Ir3Te2 (R32) | SCAN | formation energy per atom: 0.16 eV per atom
Ba₂Au₆In (Fm3̄m) | vdW-DF3-opt2 (remark: doubtful: it includes the strain energy of another functional's geometry) | formation energy per atom: -0.55 eV per atom
PuPt₃ (P4/mmm) | r2SCAN meta-GGA (remark: not the ground state) | formation energy per atom: -0.93 eV per atom [experiment: PuPt3 (Pm-3m): formation enthalpy = -219 kJ/mol (298 K, Knudsen effusion mass spectrometry)]
Ca₂CeIn₉ (I4/mmm) | GGA-PBEsol | formation energy per atom: -0.38 eV per atom
Ti₃Pt₃Si₂Ge (P6̄) | DFT-LDA | formation energy per atom: -0.96 eV per atom
MnCo₃ (R3̄m) | GAM | formation energy per atom: 0.06 eV per atom
BiSb₃P₄S₄ (P1) | r2SCAN+D3(BJ) | formation energy per atom: -0.10 eV per atom
nickel(IV) oxide (NiO₂) (P4₂/mnm) | RPA@r2SCAN | formation energy per atom: -0.57 eV per atom
RbRuO₃ (R3̄m) | DFT-LDA (remark: doubtful: it includes the strain energy of another functional's geometry) | formation energy per atom: -1.59 eV per atom
LuCu4 (I4/m) | GGA-PBEsol | formation energy per atom: -0.13 eV per atom
Mg3Al2S5Se (R3) | SevenNet-l3i5 (machine-learned potential) | formation energy per atom: -1.22 eV per atom
HfZrSeS₅ (Pm) | r2SCAN+D3(BJ) | formation energy per atom: -1.46 eV per atom
AgSbF₄ (Pmn2₁) | r2SCAN meta-GGA (remark: doubtful: it includes the strain energy of another functional's geometry) | formation energy per atom: -2.01 eV per atom
YTeF (P4/nmm) | GGA-PBEsol | formation energy per atom: -2.59 eV per atom
CdSn₂S₃ (I4/mmm) | MACE-MPA-0 (machine-learned potential) | formation energy per atom: -0.43 eV per atom
Co₂Cu₃Al₃ (Pmmm) | HSE06 hybrid DFT (remark: doubtful) | formation energy per atom: -0.24 eV per atom
BaSrZnP2 (Cmc21) | DFT-LDA | formation energy per atom: -1.02 eV per atom
PdNi₄Cu₄In₃ (P3m1) | PET-OMat-S (machine-learned potential) | formation energy per atom: -0.02 eV per atom
MgHg₂ZnTe₄ (P4̄m2) | GGA-PBEsol | formation energy per atom: -0.36 eV per atom
Ga₈C₄S₂TeSe (Imm2) | GGA-PBEsol | formation energy per atom: 0.34 eV per atom
Hg₂Zn₅Se₇ (I4̄m2) | HSE06 hybrid DFT | formation energy per atom: -0.70 eV per atom
MgCd₅S₄Te₂ (P3m1) | HSE06 hybrid DFT | formation energy per atom: -0.75 eV per atom
SnPb₃Se₂Te₂ (Cmmm) | r2SCAN meta-GGA | formation energy per atom: -0.50 eV per atom
Zr₅Se₄ (I4/m) | r2SCAN meta-GGA | formation energy per atom: -1.29 eV per atom